First-principles data

Formula & Symmetry & Case & expt. & Functional & Remark & Result \\
\hline
GaAlAs2 & P3m1 & -2.4% biaxial strain in the (0001) plane, other dimensions held & - & DFT (PBEsol) & - & strain energy per atom 15.72 meV per atom; mean in-plane stress σ$_∥$ (positive = tensile) -4.771 GPa \\
Mo$_6$O & P$\bar{3}$1m & - & - & WC & - & calculated band gap E$_g$ 0.00 eV \\
AuGaSSe & R3m & - & - & PET-OMat-S (machine-learned potential) & doubtful: it includes the strain energy of another functional's geometry & formation enthalpy -0.06 eV atom⁻¹ \\
Mn$_2$Sc & P6$_3$/mmc & - & - & MACE-MPA-0 (machine-learned potential) & - & formation enthalpy -0.20 eV atom⁻¹ \\
Rb2ZnCuCl6 & P-3m1 & - & - & DFT (r2SCAN) & - & total magnetic moment per atom 0.10 μB per atom \\
Ta$_2$NbO$_6$ & P$\bar{3}$m1 & biaxially strained by +1.2% in the (0001) plane & - & DFT (PBE) & without LO-TO splitting & maximum zone-center phonon frequency (no LO-TO splitting) 588 1/cm \\
Ge$_2$ScGaTe$_5$ & P3m1 & - & - & rev-vdW-DF2 & - & formation enthalpy -0.42 eV atom⁻¹ \\
Zn$_2$CaP$_2$ & P$\bar{3}$m1 & biaxially strained by +1% in the (0001) plane & - & DFT (PBEsol) & doubtful & orientationally averaged electronic relative permittivity ε$_r$,∞ 11.42; directionally averaged long-wavelength refractive index 3.379 \\
Al$_2$GaN$_3$ & Cmcm & - & - & DFT (PBE) & - & formation enthalpy -0.91 eV atom⁻¹ \\
TiTaNbC3 & P-3m1 & P-3m1 order with 0% unlike pairs & - & WC & doubtful: it includes the strain energy of another functional's geometry & formation enthalpy -0.77 eV atom⁻¹ \\
PtNi3SiGe3 & Pm & -2.4% uniaxial strain along [001] & - & DFT (r2SCAN) & - & DOS within ~0.2 eV of E$_F$ 0.285 states/eV per atom \\
Zn$_6$MnV & P4/mmm & - & - & DFT (LDA) & - & DOS within ~0.2 eV of E$_F$ 0.414 states/eV per atom; DOS spin polarization near E$_F$ 3.68 %; largest on-site spin moment 2.056 μ_B \\
PbAgAs & P4$_2$/mmc & - & - & DFT (PBEsol) & - & unit-cell edge length a 4.884 Å; lattice parameter c 6.872 Å; crystallographic density D$_x$ 7.900 g/cm3; average distance from each atom to its closest neighbor 2.623 Å \\
NaGdSSe & R3m & +1.5% biaxial strain in the (0001) plane & - & MACE-MPA-0 (machine-learned potential) & - & volume 25.6 Å3/atom \\
zinc-blende gallium phosphide & F$\bar{4}$3m & under uniaxial strain of +2% in the [110] direction & unstrained GaP (zincblende, F-43m): smallest direct gap = 2.89 eV (0 K) & DFT (PBEsol) & - & calculated minimum direct band gap 1.606 eV \\
HgNa$_2$O$_2$ & I4/mmm & shear strain of +3.6% between the [100] and [001] directions & - & DFT (PBE) & - & average distance from each atom to its closest neighbor 2.151 Å; shortest bond length from Hg to its first coordination sphere 2.011 Å; maximum first-shell Hg–neighbour separation r$_{max}$ 2.011 Å \\